DFT results

crystal & system & functional & shortest distance from the molecule's Hf to the surface's Ni [Å] & shortest distance from the molecule's Cl to the surface's Al [Å] & shortest distance from the molecule's Hf to the surface's Al [Å] & Δd$_{max}$(Hf–Cl)/d$_{0}$ upon adsorption [%] & net Bader charge of the adsorbed molecule [e] \\
\hline
bare (110) face of NiAl & HfCl4 adsorbed, 0.92 nm² of surface per supercell & r²SCAN+rVV10 & 2.38 & 2.58 & 3.25 & 7 & -0.82 \\